DFT results

WC run on Na3Li2InO4 (C2) (remark: doubtful: the cell and its end members may not have kept one structure) finished: alloy formation enthalpy from the C2/m parent compounds Li₅InO₄ and Na₅InO₄ = 52.26 meV atom⁻¹
PBEsol+D3 run on Sr-Ca-Ga compound SrCa₂Ga₄ (Immm) finished: formation energy from the elements = -0.51 eV/atom